DFT results

At the HSE06-D3(BJ)//r2SCAN+rVV10 level, a full inhibitor layer of 2,2,6,6-tetramethyl-3,5-heptanedione (enol) (bound by Hthd + OH* → C11H19O2* + H2O) on a-Al2O3 with a surface OH coverage of 7.2 per nm² (1.11 nm² cell, 1.8 molecules per nm²) (remark: r2SCAN+rVV10 missed its lab check on layers' densities and losses; one patch of a glass that a learned potential made; the slab has a lower form) shows a layer-averaged reaction energy per molecule of -0.94 eV and a re-adsorption reaction energy of the least strongly bound molecule of -0.90 eV.
According to RPBE//r2SCAN+rVV10, a full inhibitor layer of diethyl disulfide (bound by Et2S2 → 2 C2H5S*) on bare Ru(0001) (1.57 nm² cell, 2.5 molecules per nm²) (remark: r2SCAN+rVV10 missed its lab check on layers' densities and losses) has a layer-averaged reaction energy per molecule of -2.49 eV and a re-adsorption reaction energy of the least strongly bound molecule of -1.51 eV.